Task: estimate the PBEsol+DMFT result for YNi4P2 in P42/mnm.
Answer: largest long-lived d-shell local moment in the paramagnetic state 0.087 Bohr magnetons, maximum equal-time d-shell moment 1.007 Bohr magnetons and quasiparticle mass enhancement 1.363

Q: What does DFT-PBEsol give for Si substituting for Fe in D019 Fe3Ga in P63/mmc (1 in 18)?
A: The electronic DOS in a window of about ±0.4 eV centered on the Fermi energy is 0.786 states/eV per atom, the spin polarization near the Fermi level is -19.71 %, the net magnetic moment of the simulation cell (spin only) is 34.32 Bohr magnetons and the highest spin moment of any atom is 2.246 Bohr magnetons.

Q: What does PBEsol+DMFT give for Si substituting for Al in Cr5Al in Cmmm (1 in 4)?
A: The largest long-lived d-shell local moment in the paramagnetic state is 1.057 Bohr magnetons and the maximum equal-time d-shell moment is 2.285 Bohr magnetons.

Task: estimate the DFT-PBEsol result for ordered In0.8Ga0.2Te0.6Se0.4 in Cm, no. 8.
Answer: a 7.300 Å, b-axis lattice constant 4.215 Å and lattice constant c 17.34 Å

Q: What does DFT-r2SCAN give for a Nb-for-vanadium substitution in VSe (vanadium(II) selenide) in Cmcm, no. 63 (1 in 16) (remark: doubtful: the moment doesn't fit the electron count, so bands are partly filled on this k-mesh)?
A: The net magnetic moment of the simulation cell (spin only) is 1.443 Bohr magnetons and the highest spin moment of any atom is 2.497 Bohr magnetons.

Task: estimate the GAM result for the (110) facet of Ag3CuAl2 in P4mm, no. 99 (4.3 Å film) (remark: doubtful).
Answer: electronic DOS in a window of about ±0.2 eV centered on the Fermi energy 0.392 states/eV per atom

Task: estimate the DFT-PBEsol result for RuAl6 in Cmcm, no. 63.
Answer: electronic DOS in a window of about ±0.4 eV centered on the Fermi energy 0.280 states/eV per atom

Task: estimate the DFT-HSE06 result for the (11-20) facet of ordered Cd0.25Hg0.75S0.5Te0.5 in R3m, no. 160 (4.4 Å film).
Answer: VBM depth below vacuum 5.8 eV

Task: estimate the DFT-r2SCAN result for a neutral Si antisite on the Ni site in orthorhombic TiNiSi (24-atom cell, from the pure elements).
Answer: energy of formation 1.3 eV

Task: estimate the DFT-PBEsol result for CrNi7 in P4/mmm, no. 123.
Answer: a 4.912 Å and lattice constant c 3.448 Å

Q: What does DFT-r2SCAN give for Ca3Zn in Pnma, no. 62?
A: The electronic DOS in a window of about ±0.4 eV centered on the Fermi energy is 0.975 states/eV per atom.

Q: What does DFT-PBEsol give for an In-for-Ga substitution (12-fold site) in Ca3Zn2Ga9 in C2/m, no. 12 (1 in 18)?
A: The substitution energy is 0.1 eV.